{"compound": "GaP", "space_group": "F-43m", "system": "in shear on (111) along [1-10], other stresses relaxed", "method": "r2SCAN", "distance between the Ga-P neighbours that the load stretches most (at 17.5% shear strain) [Å]": 2.392, "distance between the Ga-P neighbours that the load stretches most (at 21% shear strain) [Å]": 2.405, "distance between the Ga-P neighbours that the load stretches most (at 24.5% shear strain) [Å]": 2.420, "distance between the Ga-P neighbours that the load stretches most (at 28% shear strain) [Å]": 2.434, "distance between the Ga-P neighbours that the load stretches most (at 31.5% shear strain) [Å]": 2.448, "distance between the Ga-P neighbours that the load stretches most (at 35% shear strain) [Å]": 2.463}